Calculated properties

LDA predicts that a hexagonal RbZnP(11-20) slab [P-6m2, no. 187] (12.2 Å thick layer) has a calculated band gap of 1.09 eV.

r²SCAN gives a neutral In interstitial in cubic Y₆In₂CO [Fm-3m, no. 225] (cell size N_atoms = 30) a mean density of states in a window of roughly ±0.4 eV centred on EF of 0.467 states/eV per atom.

PBEsol gives a monoclinic Nb₄Ru(110) slab [C2/m, no. 12] (12.7 Å thick layer) a mean density of states in a window of roughly ±0.2 eV centred on EF of 1.021 states/eV per atom.

r²SCAN gives a monoclinic MgAgF₄(001) slab [P2₁/c, no. 14] (10.8 Å thick layer) a surface energy per unit area of 0.63 J/m².

HSEsol predicts that a Sb dopant on a Se site (site 5 of 5) in trigonal Hf₃TiSe₅Te₃ [P3m1, no. 156] (5% Sb-doped) has a mean density of states in a window of roughly ±0.4 eV centred on EF of 0.166 states/eV per atom.

MS-B86bl predicts that a two-dimensional crystal of triclinic ReSeTe [P-1, no. 2] (2L) has an electron affinity (EA) of 3.72 eV.

r²SCAN predicts that the (001) surface of rock-salt InSe [Fm-3m] (11.6 Å film) has a surface energy per unit area of 0.23 J/m².

HSE06+D3(BJ) predicts that a Br dopant on a S site (site 3 of 3) in triclinic InGa₇Se₅S₃ [P1, no. 1] (substitution level 1/6) (remark: doubtful: the run may have ended in a false, metastable or unconverged electronic or spin state) has a calculated largest eigenvalue gap in the neighborhood of the Fermi level of 0.745 eV, a calculated HOMO-LUMO energy gap ΔEHL of 0.000 eV, a M_tot per cell of 0.500 μB and a largest local magnetic moment (spin contribution) of 0.074 μB.

optB88-vdW predicts that Cu substituting for Pd (site 1 of 4) in Pd9Au2Zn [P4/mmm] (1 in 18) (remark: doubtful: it includes the strain energy of another functional's geometry) has a substitution energy E_sub of -0.13 eV.

r²SCAN gives a Pt dopant on a Ge site in chalcopyrite cadmium germanium arsenide (substitution level 1/8) a substitution energy E_sub of 0.89 eV.

MACE-MPA-0 (machine-learned potential) gives tetragonal RhNi₂Al₃ [P4/mmm, no. 123] a ΔEf of -0.80 eV/atom.

HSE06 gives an Ag dopant on a Ru site (site 3 of 5) in hexagonal Ru₃Rh [P-6m2, no. 187] (11.1% Ag-doped) a mean density of states in a window of roughly ±0.4 eV centred on EF of 0.693 states/eV per atom.

r²SCAN predicts that the (0001) surface of LaY4 [R-3m] (14.4 Å film) has a mean NN distance of 3.533 Å, a slab thickness between the outermost nuclei of 11.67 Å and a minimum atomic pair distance r_min of 3.505 Å.

PET-OMat-S (machine-learned potential) gives InGa4As4Sb [Cm] a lowest zone-center optical phonon frequency (negative if imaginary) of 50.62 1/cm.

SevenNet-l3i5 (machine-learned potential) predicts that monoclinic SnPb₃GeSi [Cm, no. 8] has a volume per atom of 34.9 A^3/atom.

r²SCAN gives a neutral Pd interstitial in tetragonal BaPdSn₃ [I4mm, no. 107] (cell size N_atoms = 25) a maximum host-atom displacement Δr_max of 0.346 Å.

PBEsol gives the (10-10) surface of rhombohedral AgAlS₂ (silver aluminium sulfide) [R-3m, no. 166] (10.1 Å thick layer) a work function φ of 5.44 eV.

MACE-MPA-0 (machine-learned potential) gives the (11-20) surface of Sr2Zn2GeSn [P-6m2] (8.9 Å film) a surface energy per unit area of 0.76 J/m².

WC predicts that cubic AgCuAl₆ [Fm-3m, no. 225] (remark: doubtful) has a mean density of states in a window of roughly ±0.4 eV centred on EF of 0.387 states/eV per atom.

r²SCAN gives an Y dopant on a Ba site (site 2 of 2) in trigonal Ba₃FeSn₂O₉ [P-3m1, no. 164] (substitution level 1/9) (remark: doubtful: the result may have an error that comes from the set-up or the analysis) an average of the 12 shortest interatomic distances from the doping site of 2.765 Å.

MACE-MPA-0 (machine-learned potential) gives tetragonal Ir₄Rh₅Ni [P4/mmm, no. 123] a volume per atom of 14.0 A^3/atom.

HSE06 predicts that a tetragonal SrPdSb(100) slab [I4₁md, no. 109] (6.7 Å thick layer) has a calculated band gap of 0.00 eV.

HSE06 gives a P dopant on a S site (site 1 of 3) in hexagonal Y₃CuSnS₇ [P6₃, no. 173] (substitution level 1/14) a calculated largest eigenvalue gap in the neighborhood of the Fermi level of 2.014 eV, a calculated HOMO-LUMO energy gap ΔEHL of 0.000 eV, a M_tot per cell of 0.999 μB and a largest local magnetic moment (spin contribution) of 0.222 μB.

r2SCAN+SOC predicts that a monoclinic Au₂Cu₈Si(100) slab [C2/m, no. 12] (12.7 Å thick layer) (remark: doubtful: it includes the strain energy of another functional's geometry) has a surface energy per unit area of 1.49 J/m².